DFT results

Ag3AlGa2Se6 (space group P31m) by HSE06 (remark: doubtful: the cell and its end members may not have kept one structure) => energy of mixing from AgAlSe2 and AgGaSe2 in the P3m1 structure 0.581 meV/atom